Simulation summary

Formula; Space group; Functional; Result
TaNi5; F-43m; EAM (force field); "shear modulus (VRH average) 63.66 GPa; polycrystalline Young's modulus (Hill) 168.3 GPa; single-crystal elastic constant C11 226.8 GPa; single-crystal elastic constant C12 122.8 GPa; single-crystal elastic constant C44 72.89 GPa; Poisson's ratio from the Hill-averaged bulk and shear moduli 0.322"
AgAsCl6Rb; #5; SevenNet-l3i5 (machine-learned potential); "shear modulus (VRH average) 4.47 GPa; polycrystalline Young's modulus (Hill) 11.95 GPa; Poisson's ratio from the Hill-averaged bulk and shear moduli 0.336; vL (polycrystal) 2.556 km/s; transverse wave speed cT in a polycrystalline solid 1.270 km/s; elastic Debye temperature θD 133.7 K"
Ag2Cd2In2TeSe5; P1; GGA-PBEsol; "shear modulus (VRH average) 14.13 GPa; polycrystalline Young's modulus (Hill) 38.79 GPa; Poisson's ratio from the Hill-averaged bulk and shear moduli 0.372; vL (polycrystal) 3.464 km/s; transverse wave speed cT in a polycrystalline solid 1.563 km/s; elastic Debye temperature θD 171.8 K"
Ca2CsKSb2; #99; PET-OMAD-S+D3(BJ) (machine-learned potential); "shear modulus (VRH average) 9.73 GPa; polycrystalline Young's modulus (Hill) 25.50 GPa; single-crystal elastic constant C11 42.82 GPa; single-crystal elastic constant C12 9.88 GPa; single-crystal elastic constant C13 15.42 GPa; single-crystal elastic constant C33 34.18 GPa"
Al7Lu2Mg; #115; PET-OMat-S (machine-learned potential); "shear modulus (VRH average) 18.07 GPa; polycrystalline Young's modulus (Hill) 49.54 GPa; single-crystal elastic constant C11 76.68 GPa; single-crystal elastic constant C12 65.83 GPa; single-crystal elastic constant C13 45.26 GPa; single-crystal elastic constant C33 111.9 GPa"
Co3HfIn3Zn3Zr2; #44; GGA-PBEsol; "shear modulus (VRH average) 42.82 GPa; polycrystalline Young's modulus (Hill) 116.6 GPa; highest Gamma-point phonon wavenumber of the calculated cell 230.4 1/cm; energy of mixing ΔE_mix (reference states: ZrCoZnIn and HfCoZnIn, both in space group F-43m) -0.449 meV per atom; Poisson's ratio from the Hill-averaged bulk and shear moduli 0.361; vL (polycrystal) 4.560 km/s"
GeHfO4; Cmmm; PET-OMAD-S+D3(BJ) (machine-learned potential); "shear modulus (VRH average) 111.0 GPa; polycrystalline Young's modulus (Hill) 286.8 GPa; Poisson's ratio from the Hill-averaged bulk and shear moduli 0.292; vL (polycrystal) 6.834 km/s; transverse wave speed cT in a polycrystalline solid 3.705 km/s; elastic Debye temperature θD 557.1 K"
MgCd2S2Te; P3m1; DFT-LDA; "shear modulus (VRH average) 15.68 GPa; polycrystalline Young's modulus (Hill) 42.97 GPa; single-crystal elastic constant C11 82.44 GPa; single-crystal elastic constant C12 45.26 GPa; single-crystal elastic constant C13 38.76 GPa; single-crystal elastic constant C33 87.20 GPa"
Co2PtTi3; #123; PET-OMat-S (machine-learned potential); "shear modulus (VRH average) 51.66 GPa; polycrystalline Young's modulus (Hill) 140.8 GPa; single-crystal elastic constant C11 227.9 GPa; single-crystal elastic constant C12 124.1 GPa; single-crystal elastic constant C13 146.8 GPa; single-crystal elastic constant C33 257.0 GPa"
CdCl6K2Sn; #148; PET-OMAD-S (machine-learned potential); "shear modulus (VRH average) 6.67 GPa; polycrystalline Young's modulus (Hill) 18.45 GPa; single-crystal elastic constant C11 44.50 GPa; single-crystal elastic constant C12 27.44 GPa; single-crystal elastic constant C13 20.58 GPa; single-crystal elastic constant C33 26.71 GPa"
Cr2NTa; #65; MACE-MPA-0 (machine-learned potential); "shear modulus (VRH average) 93.07 GPa; polycrystalline Young's modulus (Hill) 241.6 GPa; Poisson's ratio from the Hill-averaged bulk and shear moduli 0.298; vL (polycrystal) 5.506 km/s; transverse wave speed cT in a polycrystalline solid 2.954 km/s; elastic Debye temperature θD 433.4 K"
Hf2CuAl; Amm2; PET-OMAD-S (machine-learned potential); "shear modulus (VRH average) 63.45 GPa; polycrystalline Young's modulus (Hill) 160.6 GPa; Poisson's ratio from the Hill-averaged bulk and shear moduli 0.266; vL (polycrystal) 4.344 km/s; transverse wave speed cT in a polycrystalline solid 2.454 km/s; elastic Debye temperature θD 312.2 K"
PtPd6Au; Fm-3m; SevenNet-l3i5 (machine-learned potential); "shear modulus (VRH average) 51.29 GPa; polycrystalline Young's modulus (Hill) 140.2 GPa; single-crystal elastic constant C11 212.6 GPa; single-crystal elastic constant C12 157.0 GPa; single-crystal elastic constant C44 77.26 GPa; Poisson's ratio from the Hill-averaged bulk and shear moduli 0.367"
Hg2SSe4Zn3; #160; GGA-PBEsol; "shear modulus (VRH average) 21.52 GPa; polycrystalline Young's modulus (Hill) 57.69 GPa; single-crystal elastic constant C11 91.46 GPa; single-crystal elastic constant C12 43.85 GPa; single-crystal elastic constant C13 41.06 GPa; single-crystal elastic constant C33 107.5 GPa"
TiV3C2P2; P3m1; MACE-MPA-0 (machine-learned potential); "shear modulus (VRH average) 136.9 GPa; polycrystalline Young's modulus (Hill) 342.0 GPa; single-crystal elastic constant C11 383.7 GPa; single-crystal elastic constant C12 123.8 GPa; single-crystal elastic constant C13 169.8 GPa; single-crystal elastic constant C33 345.7 GPa"
Na3S4Ta; #121; HSE; "shear modulus (VRH average) 7.15 GPa; polycrystalline Young's modulus (Hill) 19.49 GPa; single-crystal elastic constant C11 32.96 GPa; single-crystal elastic constant C12 19.01 GPa; single-crystal elastic constant C13 20.21 GPa; single-crystal elastic constant C33 29.97 GPa"
Cu7Pd; #225; EAM (force field); "shear modulus (VRH average) 35.22 GPa; polycrystalline Young's modulus (Hill) 96.62 GPa; single-crystal elastic constant C11 145.8 GPa; single-crystal elastic constant C12 115.5 GPa; single-crystal elastic constant C44 61.22 GPa; Poisson's ratio from the Hill-averaged bulk and shear moduli 0.372"
MgSn3Se4; Cmmm; PET-OMat-S (machine-learned potential); "shear modulus (VRH average) 23.91 GPa; polycrystalline Young's modulus (Hill) 61.74 GPa; Poisson's ratio from the Hill-averaged bulk and shear moduli 0.291; vL (polycrystal) 3.846 km/s; transverse wave speed cT in a polycrystalline solid 2.087 km/s; elastic Debye temperature θD 233.0 K"
BaAs; C2/m; PET-OMAD-S (machine-learned potential); "shear modulus (VRH average) 17.75 GPa; polycrystalline Young's modulus (Hill) 45.12 GPa; Poisson's ratio from the Hill-averaged bulk and shear moduli 0.271; vL (polycrystal) 3.213 km/s; transverse wave speed cT in a polycrystalline solid 1.801 km/s; elastic Debye temperature θD 187.6 K"
InAlSe3; R32; GGA-PBEsol; "shear modulus (VRH average) 26.26 GPa; polycrystalline Young's modulus (Hill) 70.23 GPa; single-crystal elastic constant C11 115.7 GPa; single-crystal elastic constant C12 62.23 GPa; single-crystal elastic constant C13 45.14 GPa; single-crystal elastic constant C33 112.7 GPa"
Co5Ni; #123; PET-OMat-S (machine-learned potential); "shear modulus (VRH average) 96.54 GPa; polycrystalline Young's modulus (Hill) 243.3 GPa; single-crystal elastic constant C11 333.1 GPa; single-crystal elastic constant C12 45.59 GPa; single-crystal elastic constant C13 130.7 GPa; single-crystal elastic constant C33 242.9 GPa"
PtRuW; #129; PET-OMat-S (machine-learned potential); "shear modulus (VRH average) 105.2 GPa; polycrystalline Young's modulus (Hill) 277.5 GPa; single-crystal elastic constant C11 481.1 GPa; single-crystal elastic constant C12 91.30 GPa; single-crystal elastic constant C13 194.5 GPa; single-crystal elastic constant C33 386.5 GPa"
NTiV2; #129; PET-OMAD-S (machine-learned potential); "shear modulus (VRH average) 72.11 GPa; polycrystalline Young's modulus (Hill) 192.9 GPa; single-crystal elastic constant C11 327.0 GPa; single-crystal elastic constant C12 134.1 GPa; single-crystal elastic constant C13 133.2 GPa; single-crystal elastic constant C33 323.7 GPa"
Bi2BrIZn4; #82; GGA-PBEsol; "shear modulus (VRH average) 11.21 GPa; polycrystalline Young's modulus (Hill) 29.93 GPa; single-crystal elastic constant C11 37.60 GPa; single-crystal elastic constant C12 27.93 GPa; single-crystal elastic constant C13 24.24 GPa; single-crystal elastic constant C33 44.26 GPa"